diamond cubic silicon, defect pair of interstitial iron and interstitial hydrogen (Fe_i–H_i), charge +2, spin 3/2, about Cs symmetry, nucleus: Fe with 10 Si at 2.42 to 2.81 Å, part of the defect and with the most spin / r2SCAN on HSE06 geometries (remark: transition-metal guests' couplings missed their lab check; the orbital term is left out, and may be large) / isotropic ⁵⁷Fe hyperfine coupling a: -9.95 MHz / axial ⁵⁷Fe hyperfine coupling b (A∥ = a + 2b): -1.28 MHz
anatase TiO2 (I41/amd), Fe on Ti's site, charge -2, spin 2, about D2d symmetry, nucleus: Fe with 6 O at 2.04 to 2.11 Å, part of the defect and with the most spin / r2SCAN on HSE06 geometries (remark: transition-metal guests' couplings missed their lab check; the orbital term is left out, and may be large) / isotropic ⁵⁷Fe hyperfine coupling a: -19.5 MHz / axial ⁵⁷Fe hyperfine coupling b (A∥ = a + 2b): 2.85 MHz
alpha-quartz silica (#154), substitutional iron on the silicon site (FeSi), charge 0, spin 2, about C2 symmetry, nucleus: Fe with 4 O at 1.74 to 1.76 Å, part of the defect and with the most spin / PBEsol on HSE06 geometries (remark: transition-metal guests' couplings missed their lab check; the orbital term is left out, and may be large) / isotropic ⁵⁷Fe hyperfine coupling a: -12.5 MHz / axial ⁵⁷Fe hyperfine coupling b (A∥ = a + 2b): 3.25 MHz
α-Al2O3 (R-3c), interstitial Fe, charge +1, spin 3/2, about Ci symmetry, nucleus: Fe with 6 O at 2.06 to 2.08 Å and 2 Al at 2.19 Å, part of the defect and with the most spin / PBEsol on HSE06 geometries (remark: transition-metal guests' couplings missed their lab check; the orbital term is left out, and may be large) / isotropic ⁵⁷Fe hyperfine coupling a: -19.3 MHz / axial ⁵⁷Fe hyperfine coupling b (A∥ = a + 2b): -5.62 MHz
zinc-blende SiGe, interstitial iron (Fe_i), an ordered alloy, charge +1, spin 3/2, about C3v symmetry, nucleus: Fe with 4 Si at 2.45 to 2.50 Å and 6 Ge at 2.77 to 2.85 Å, part of the defect and with the most spin / HSE06 hybrid DFT (remark: transition-metal guests' couplings missed their lab check; the orbital term is left out, and may be large) / isotropic ⁵⁷Fe hyperfine coupling a: -14.4 MHz / axial ⁵⁷Fe hyperfine coupling b (A∥ = a + 2b): 2.28 MHz
wurtzite gallium nitride, interstitial iron (Fe_i), charge +2, spin 2, about Cs symmetry, nucleus: Fe with 3 N at 1.93 to 2.08 Å and 6 Ga at 2.31 to 2.60 Å, part of the defect and with the most spin / r2SCAN on HSE06 geometries (remark: transition-metal guests' couplings missed their lab check; the orbital term is left out, and may be large) / isotropic ⁵⁷Fe hyperfine coupling a: -11.0 MHz / axial ⁵⁷Fe hyperfine coupling b (A∥ = a + 2b): 4.51 MHz
baddeleyite-type hafnium oxide, substitutional iron on the hafnium site (FeHf), charge 0, spin 2, about C1 symmetry, nucleus: Fe with 6 O at 1.82 to 2.26 Å, part of the defect and with the most spin / PBEsol on HSE06 geometries (remark: transition-metal guests' couplings missed their lab check; the ground state is unsure; the orbital term is left out, and may be large) / isotropic ⁵⁷Fe hyperfine coupling a: -13.9 MHz / axial ⁵⁷Fe hyperfine coupling b (A∥ = a + 2b): 3.44 MHz
monoclinic zirconia, substitutional iron on the zirconium site (FeZr), charge +1, spin 5/2, about C1 symmetry, nucleus: Fe with 6 O at 1.80 to 2.22 Å, part of the defect and with the most spin / DD-PBE0 on HSE06 geometries (remark: transition-metal guests' couplings missed their lab check; the orbital term is left out, and may be large) / isotropic ⁵⁷Fe hyperfine coupling a: -10.4 MHz / axial ⁵⁷Fe hyperfine coupling b (A∥ = a + 2b): 2.63 MHz
4H-silicon carbide (#186), substitutional iron on the silicon site (FeSi), 4H polytype, charge +1, spin 3/2, on the hexagonal site of Si, about C3v symmetry, nucleus: Fe with 4 C at 1.94 to 1.95 Å, part of the defect and with the most spin / PBEsol on HSE06 geometries (remark: transition-metal guests' couplings missed their lab check; the ground state is unsure; not a gapped ground state in this method; the orbital term is left out, and may be large) / isotropic ⁵⁷Fe hyperfine coupling a: -7.99 MHz / axial ⁵⁷Fe hyperfine coupling b (A∥ = a + 2b): 3.67 MHz
β-silicon nitride, substitutional iron on the silicon site (FeSi), charge +1, spin 5/2, about Cs symmetry, nucleus: Fe with 4 N at 1.84 to 2.00 Å, part of the defect and with the most spin / PBEsol on HSE06 geometries (remark: transition-metal guests' couplings missed their lab check; a state with opposed spins is lower; not HSE06's ground state; not a gapped ground state in this method; the orbital term is left out, and may be large) / isotropic ⁵⁷Fe hyperfine coupling a: -7.79 MHz / axial ⁵⁷Fe hyperfine coupling b (A∥ = a + 2b): -2.80 MHz
IGZO (#10), substitutional iron on the gallium site (FeGa), Ga and Zn ordered in rows, charge 0, spin 5/2, about Cs symmetry, nucleus: Fe with 5 O at 1.89 to 2.17 Å, part of the defect and with the most spin / DD-PBE0 on HSE06 geometries (remark: transition-metal guests' couplings missed their lab check; the orbital term is left out, and may be large) / isotropic ⁵⁷Fe hyperfine coupling a: -19.8 MHz / axial ⁵⁷Fe hyperfine coupling b (A∥ = a + 2b): 0.10 MHz
tetragonal rutile tin dioxide, substitutional iron on the tin site (FeSn), charge -1, spin 5/2, about D2h symmetry, nucleus: Fe with 6 O at 2.04 to 2.05 Å, part of the defect and with the most spin / PBEsol on HSE06 geometries (remark: transition-metal guests' couplings missed their lab check; the orbital term is left out, and may be large) / isotropic ⁵⁷Fe hyperfine coupling a: -16.4 MHz / axial ⁵⁷Fe hyperfine coupling b (A∥ = a + 2b): -0.28 MHz